First-principles data

F adatom on Ru(0001) precovered with 3.9 CO per nm², supercell area of 1.02 nm²; rev-vdW-DF2; nearest surface Ru distance from adsorbate F: 2.24 Å